{"formula": "wurtzite AlN", "sg": "P63mc", "case": "interstitial N, charge -2, spin 1/2, about Cs symmetry, nucleus: Al with 4 N at 1.77 to 1.90 Å, 3.1 Å from the atom with the most spin", "xc": "DD-PBE0 on HSE06 geometries", "remark": "this charge is never the stable one; the sign means little, as η is near 1", "e²qQ/h of ²⁷Al [MHz]": -11.0}
{"formula": "sapphire (aluminum oxide)", "case": "hafnium on the aluminum site (Hf_Al), charge 0, spin 1/2, about C3 symmetry, nucleus: Al with 6 O at 1.82 to 1.99 Å, 2.91 Å from the atom with the most spin, mean of 3 alike", "xc": "HSE06", "remark": "the sign means little, as η is near 1", "e²qQ/h of ²⁷Al [MHz]": -2.53, "EFG asymmetry parameter η": 0.92}